Computed values

clean ruthenium (101̄0) surface, reaction [C5H14NSi]* + Ru(EtCp)2 → EtCp* + [C5H14NSi]Ru(EtCp)* (Ru(EtCp)2 = bis(ethylcyclopentadienyl)ruthenium) at a full inhibitor layer of (dimethylamino)trimethylsilane (bound by SiMe3(NMe2) → SiC5H14N* + ½ H2; 2.2 per nm²), 0.92 nm² cell by optB88-vdW//r²SCAN+rVV10 (remark: not checked against measurements; from a constrained structure, not a true saddle; its electronic state is in doubt; r2SCAN+rVV10's magnetism here may be an artefact) -> saddle-point energy relative to the isolated reactants 3.65 eV, activation barrier from the adsorbed state 4.99 eV